DFT results

Crystal  Symmetry  Case  Theory  Tensile surface stress averaged over directions [N/m]
AsBiS3  Pnma  (100) face, S-terminated, with As (out of AsS), S, S (out of AsS) and 2 Bi beneath  r2SCAN+rVV10  0.4
HgMgSe4Zn2  I-42m  (001) face, terminated by half a plane of Zn, with 2 Se beneath  r2SCAN+rVV10  -0.2
Bi5Nb3O15  Pnc2  (010) face, O-terminated, with half a plane of O and O beneath  r2SCAN+rVV10  0.5
CaAuSb  P63/mmc  (10-11) surface, ending in half a plane of Ca over Au  DFT-r2SCAN  0.3
BaO6Ta2  Pmma  (100) face, terminated by half a plane of BaO, with O beneath  DFT-r2SCAN  1.0
B6Y  Pm-3m  (110) face, terminated by half a plane of YB2, with 2 B beneath  DFT-r2SCAN  1.8
FInO  Fddd  (011) face, terminated by half a plane of F, with O beneath  DFT-r2SCAN  3.6
Zr2Te  Pnma  (101) surface, ending in Zr over Zr and 2 Te  DFT-r2SCAN  0.6
GeNRhSr  P4/nmm  (100) face, GeNRhSr-terminated, with GeNRhSr beneath  DFT-r2SCAN  1.2
L21 GeRu2Ti  -  (110) face, GeRu2Ti-terminated, with GeRu2Ti beneath  DFT-r2SCAN  3.3
N2Ti5  C2/c  (301) face, terminated by Ti0.5N0.5 (out of Ti3N2), with half a plane of Ti, half a plane of Ti, Ti2.5N1.5 (out of Ti3N2) and Ti beneath  DFT-r2SCAN  1.1
CoScSi  Pnma  (100) face, Sc-terminated, with Co beneath  DFT-r2SCAN  2.0
Ca2CdPt2  Immm  (101) face, terminated by half a plane of Cd, with Ca beneath  DFT-r2SCAN  1.4
SiTe2Y3  Immm  (011) face, terminated by half a plane of Y, with Te beneath  r2SCAN+rVV10  0.6
AgCuF8Ni2  Cmmm  (001) face, terminated by half a plane of AgF2, with Ni beneath  DFT-r2SCAN  1.4
Pt3Zr5  P63/mcm  (10-11) face, terminated by half a plane of ZrPt, with Zr beneath  DFT-r2SCAN  1.6
Au2BaSb2  P21/m  (11-2) face, Au-terminated, with Sb beneath  r2SCAN+rVV10  0.7
Pd4Si6Y5  Immm  (100) face, Pd4Si6Y5-terminated, with Pd4Si6Y5 beneath  DFT-r2SCAN  0.8
hexagonal perovskite Ba5Nb4O15  -  (0001) face, Ba-terminated, with 3 O beneath  DFT-r2SCAN  0.0
Ba2Bi2O2S3  C2/m  (010) face, terminated by S (out of Ba2Bi2O2S3), with Ba2Bi2O2S2 (out of Ba2Bi2O2S3) and Ba2Bi2O2S3 beneath  r2SCAN+rVV10  -0.3
NiPTi  Pnma  (210) face, P-terminated, with Ti beneath  DFT-r2SCAN  3.0
Ga3O2Sc9  P-3m1  (10-10) face, terminated by half a plane of Sc, with ScGaO, 2 Sc and ScGa beneath  DFT-r2SCAN  0.5
MnPd2  Pnma  (001) face, Pd-terminated, with Mn beneath  DFT-r2SCAN  1.0
CaSe6Y5  C2/m  (001) face, terminated by half a plane of CaY2, with 3 Se beneath  DFT-r2SCAN  0.2